Simulation summary

Q: What does DFT (r2SCAN) give for MnAu3Mg (P21/m)?
A: The mean distance between the magnesium site and the 12 closest atoms is 2.920 Å.

Task: estimate the DFT (r2SCAN) result for Pd5Mg (C2/m).
Answer: mean distance between the magnesium site and the 12 closest atoms 2.774 Å